At the r²SCAN on r²SCAN+rVV10 geometries level, a Mo atom (bonded to 2 O and 2 Cl, and to 2 O of the surface) of intact adsorbed MoO2Cl2 on bare β-Ga$_2$O$_3$ (010) surface (coverage 0.73 per nm²) (remark: the surface is metastable, as it has a lower form; at best metastable, as a reacted form is lower) shows a Bader charge of Mo (ground state) of 2.65 e.
According to r²SCAN on r²SCAN+rVV10 geometries, a surface Mo atom (bonded to 10 Mo, and to C and Hf of the adsorbate; 0.1 Å above the adsorbate-free surface's top heavy atom) beside intact adsorbed Hf(MeCp)2Me(OMe) on bare Mo(110) surface (coverage 0.65 per nm²) (remark: partly dissociated, with a bond stretched by over 18%; at best metastable, as a reacted form is lower) has a Bader charge of Mo (ground state) of 0.03 e and a Bader charge of Mo (with the core hole, counting its charge) of -0.43 e.
At the r²SCAN level, densified a-SiO$_2$ with one extra Mo atom (charge +1, mean over cells) (remark: the glass is a bond-switching model; an electronic state is unsure) shows a Bader charge of Mo (at the transition state of migration) of 0.94 e, a net spin moment (at the transition state of migration) of 5 μB, a distance from Mo to its nearest atom (at the transition state of migration) of 2.29 Å and a strain energy of the glass (at the transition state of migration) of 0.72 eV.